Computed values

compound  symmetry  system  method  remark  isotropic ⁶⁹Ga hyperfine coupling a [MHz]  axial ⁶⁹Ga hyperfine coupling b (A∥ = a + 2b) [MHz]
gallium(III) nitride  -  Li–Sn defect pair ($\mathrm{Li_{Ga}}$–$\mathrm{Sn_{Ga}}$), charge 0, spin 1/2, about C1 symmetry, nucleus: Ga with 4 N at 1.92 to 1.95 Å, 1.94 Å from the atom with the most spin  HSE06 hybrid DFT  the isotropic part lacks core polarization  -102  -0.76
beta-gallia  C2/m, #12  Ca–Ga defect pair ($\mathrm{Ca_{Ga}}$–$\mathrm{Ga_{i}}$), charge +1, spin 1/2, on the Ga site with 6 O at a mean 2.00 Å, about C1 symmetry, nucleus: Ga with 4 O at 1.82 to 2.12 Å and 1 Ga at 2.47 Å, part of the defect and with the most spin  r²SCAN on HSE06 geometries  this charge is never the stable one; the isotropic part lacks core polarization; in a test radical the isotropic part was over 25% off the all-electron value  2070  69.0
zinc-blende GaAs  F-43m  interstitial Fe, charge +1, spin 3/2, about C3v symmetry, nucleus: Ga with 4 As at 2.41 to 2.53 Å and 1 Fe at 2.56 Å, 2.56 Å from the atom with the most spin, mean of 3 alike  HSE06 hybrid DFT  the isotropic part lacks core polarization  -14.0  -1.25